We ran r²SCAN+rVV10 on a slab of hexagonal wurtzite ZnO(0001) in contact on both sides with the (0001) surface of short-circuited ruthenium electrodes (8 cation planes thick, hcp Ru strained to fit the film, abrupt single-domain model) (remark: not checked against measurements; carriers spilled into the film in r2SCAN+rVV10, so barriers and fields reflect a pinned band edge, not the interface) and found that its film-center-to-bulk ratio of out-of-plane polarization is 103 %.

We ran r²SCAN+rVV10 on a ferroelectric o-phase (Pca21) Hf0.5Zr0.5O2 (001) layer between two grounded W (110) contacts (8 cation planes thick, ordered alloy, bcc W strained to fit the film, abrupt single-domain model, polarization counted from cubic fluorite, with Ti in place of all the outermost cations at its top interface, polarized away from the top interface) (remark: not checked against measurements) and found that its film-center-to-bulk ratio of out-of-plane polarization is 103 %.

When a shorted capacitor of polar (Pca21) Hf0.5Zr0.5O2 (111) between Ru(0001) electrodes (6 cation planes thick, ordered alloy, hcp Ru strained to fit the film, abrupt single-domain model, polarization counted from cubic fluorite, with Al in place of all the outermost cations and 1/2 O removed for each outermost cation at its top interface, polarized toward the top interface) is calculated with r²SCAN+rVV10 (remark: not checked against measurements), the film-center-to-bulk ratio of out-of-plane polarization is 97 %.

We ran r²SCAN+rVV10 on a shorted MIM structure with cobalt-terminated CoAl(001) plates and a (001)-oriented P4mm BaTiO3 insulator (16 cation planes thick, ending in TiO2 below and BaO above, CsCl-type CoAl strained to fit the film, abrupt single-domain model, polarized toward the top interface) (remark: not checked against measurements; carriers spilled into the film in r2SCAN+rVV10, so barriers and fields reflect a pinned band edge, not the interface) and found that its film-center-to-bulk ratio of out-of-plane polarization is 74 %.

We ran r²SCAN+rVV10 on a shorted MIM structure with nickel-terminated NiAl(001) plates and a (001)-oriented P4mm KNbO3 insulator (abrupt interfaces, CsCl-type NiAl strained to match a single-domain, NbO2-terminated film of 17 cation planes) (remark: not checked against measurements; carriers spilled into the film in r2SCAN+rVV10, so barriers and fields reflect a pinned band edge, not the interface) and found that its film-center-to-bulk ratio of out-of-plane polarization is 81 %.

We ran r²SCAN+rVV10 on a shorted MIM structure with iridium-terminated IrAl(001) plates and a (001)-oriented P4mm PbTiO3 insulator (16 cation planes thick, ending in TiO2 below and PbO above, CsCl-type IrAl strained to fit the film, abrupt single-domain model, polarized away from the top interface) (remark: not checked against measurements; the electrode is strained by up to 8.3%; carriers spilled into the film in r2SCAN+rVV10, so barriers and fields reflect a pinned band edge, not the interface) and found that its film-center-to-bulk ratio of out-of-plane polarization is 86 %.

When a wurtzite Al0.67Sc0.33N(0001) film sandwiched between Ti-terminated TiN(111) electrodes under short-circuit conditions (8 cation planes thick, ordered alloy with zigzag chains of the rarer cation, rock-salt TiN strained to fit the film, abrupt single-domain model, with 1/3 N removed for each outermost cation at its top interface, polarized toward the top interface) is calculated with r²SCAN+rVV10 (remark: not checked against measurements; the electrode is strained by up to 5.6%), the film-center-to-bulk ratio of out-of-plane polarization is 100 %.

We ran r²SCAN+rVV10 on a short-circuited SrRuO3/BaTiO3/SrRuO3 (001) capacitor with a tetragonal P4mm film and RuO2-terminated electrodes (17 cation planes thick, ending in BaO, cubic perovskite SrRuO3 strained to fit the film, abrupt single-domain model, with Sr in place of all the outermost cations at its top interface, polarized away from the top interface) (remark: not checked against measurements) and found that its film-center-to-bulk ratio of out-of-plane polarization is 58 %.

We ran r²SCAN+rVV10 on a ferroelectric o-phase (Pca21) Hf0.5Zr0.5O2 (001) layer between two grounded Mo (110) contacts (8 cation planes thick, ordered alloy, bcc Mo strained to fit the film, abrupt single-domain model, polarization counted from cubic fluorite, with 1/2 O removed for each outermost cation at its top interface, polarized toward the top interface) (remark: not checked against measurements) and found that its film-center-to-bulk ratio of out-of-plane polarization is 91 %.

When a shorted capacitor of wurtzite AlN (0001) between Hf(0001) electrodes (8 cation planes thick, hcp Hf strained to fit the film, single domain) is calculated with r²SCAN+rVV10 (remark: not checked against measurements; an interface reacted), the film-center-to-bulk ratio of out-of-plane polarization is 101 %.

When the short-circuited WN/wz-AlN/WN heterostructure (W-terminated electrodes, all layers (0001)-oriented) (t_FE = 8 cation layers, WN (NiAs type) strained to match the FE, single domain, abrupt metal/FE interfaces) is calculated with r²SCAN+rVV10 (remark: not checked against measurements), the film-center-to-bulk ratio of out-of-plane polarization is 101 %.

When a shorted Hf0.5Zr0.5O2-based FeCAP (Pca21 phase, (111) orientation) with Ir(111) electrodes (film thickness 8 cation planes, chemically ordered alloy, face-centered cubic iridium strained in-plane to match the film, atomically sharp interfaces, single-domain state, P measured from cubic fluorite) is calculated with r²SCAN+rVV10 (remark: not checked against measurements), the film-center-to-bulk ratio of out-of-plane polarization is 104 %.

When a shorted HfO2-based FeCAP (Pca21 phase, (111) orientation) with Rh(111) electrodes (monodomain ferroelectric 6 cation layers thick, fcc Rh strained to be commensurate with it, sharp interfaces, zero of polarization at cubic fluorite) is calculated with r²SCAN+rVV10 (remark: not checked against measurements), the film-center-to-bulk ratio of out-of-plane polarization is 104 %.

We ran r²SCAN+rVV10 on a ferroelectric o-phase (Pca21) Hf0.5Zr0.5O2 (001) layer between two grounded Al (110) contacts (film thickness 8 cation planes, chemically ordered alloy, face-centered cubic aluminum strained in-plane to match the film, atomically sharp interfaces, single-domain state, P measured from cubic fluorite) (remark: not checked against measurements; the electrode is strained by up to 6.9%; an electrode reconstructed) and found that its film-center-to-bulk ratio of out-of-plane polarization is 106 %.

We ran r²SCAN+rVV10 on a shorted capacitor of wurtzite Al0.67Sc0.33N (0001) between Al-ended CoAl(001) electrodes (8 cation planes thick, ordered alloy with zigzag chains of the rarer cation, CsCl-type CoAl strained to fit the film, abrupt single-domain model) (remark: not checked against measurements) and found that its film-center-to-bulk ratio of out-of-plane polarization is 104 %.

When a shorted capacitor of wurtzite AlN (0001) between Zr(0001) electrodes (8 cation planes thick, hcp Zr strained to fit the film, single domain) is calculated with r²SCAN+rVV10 (remark: not checked against measurements; an electrode reconstructed; an interface reacted), the film-center-to-bulk ratio of out-of-plane polarization is 101 %.

We ran r²SCAN+rVV10 on a wurtzite GaN(0001) film sandwiched between Ti-terminated TiC(111) electrodes under short-circuit conditions (sharp-interface monodomain model, 8 cation planes, TiC (NaCl prototype, Fm-3m) strained to the film's in-plane cell) (remark: not checked against measurements; a band edge is near the Fermi level in r2SCAN+rVV10, so carriers may spill into the film) and found that its film-center-to-bulk ratio of out-of-plane polarization is 102 %.

We ran r²SCAN+rVV10 on a wurtzite Al0.67Sc0.33N(0001) film sandwiched between Al-terminated RuAl(001) electrodes under short-circuit conditions (8 cation layers thick, ordered alloy with zigzag minority-cation chains, CsCl-type RuAl strained to match the film, abrupt interfaces, single domain) (remark: not checked against measurements; the electrode is strained by up to 5.5%) and found that its film-center-to-bulk ratio of out-of-plane polarization is 100 %.

When a shorted capacitor of tetragonal (P4mm) KNbO3 (001) between Al(001) electrodes (17 cation planes thick, ending in NbO2, fcc Al strained to fit the film, abrupt single-domain model) is calculated with r²SCAN+rVV10 (remark: not checked against measurements; carriers spilled into the film in r2SCAN+rVV10, so barriers and fields reflect a pinned band edge, not the interface), the film-center-to-bulk ratio of out-of-plane polarization is 94 %.

When t-BaTiO3(001) (space group P4mm) between TiN(001) electrodes in short circuit (17 cation planes thick, ending in TiO2, rock-salt TiN strained to fit the film, abrupt single-domain model) is calculated with r²SCAN+rVV10 (remark: not checked against measurements; the electrode is strained by up to 6.1%; carriers spilled into the film in r2SCAN+rVV10, so barriers and fields reflect a pinned band edge, not the interface), the film-center-to-bulk ratio of out-of-plane polarization is 80 %.

We ran r²SCAN+rVV10 on a shorted capacitor of polar (Pca21) Hf0.5Zr0.5O2 (001) between IrAl(110) electrodes (8 cation planes thick, ordered alloy, CsCl-type IrAl strained to fit the film, abrupt single-domain model, polarization counted from cubic fluorite) (remark: not checked against measurements) and found that its film-center-to-bulk ratio of out-of-plane polarization is 104 %.

We ran r²SCAN+rVV10 on a (001)-oriented polar orthorhombic Hf0.5Zr0.5O2 film (space group Pca2_1) between two short-circuited VN(110) electrodes (8 cation planes thick, ordered alloy, rock-salt VN strained to fit the film, single domain, polarization counted from cubic fluorite) (remark: not checked against measurements; the electrode is strained by up to 6.4%; an electrode reconstructed; an interface reacted) and found that its film-center-to-bulk ratio of out-of-plane polarization is 96 %.

When a (001)-oriented polar orthorhombic Hf0.5Zr0.5O2 film (space group Pca2_1) between two short-circuited NbN(110) electrodes (d = 8 cation planes, ordered cation sublattice, B1-phase NbN strained to be commensurate with the film, one domain, abrupt junctions, P referred to the cubic fluorite parent phase) is calculated with r²SCAN+rVV10 (remark: not checked against measurements), the film-center-to-bulk ratio of out-of-plane polarization is 67 %.

We ran r²SCAN+rVV10 on a shorted capacitor of tetragonal (P4mm) PbTiO3 (001) between SrO-ended SrRuO3(001) electrodes (17 cation planes thick, ending in TiO2, at -2% biaxial strain, cubic perovskite SrRuO3 strained to fit the film, abrupt single-domain model) (remark: not checked against measurements; carriers spilled into the film in r2SCAN+rVV10, so barriers and fields reflect a pinned band edge, not the interface) and found that its film-center-to-bulk ratio of out-of-plane polarization is 68 %.